Crystal  Symmetry  Functional  Calculated excess of the least direct gap over the band gap by DD-RSH-CAM [eV]
La2ScAlO6  P2_1/c  DD-RSH-CAM with spin-orbit coupling  0.00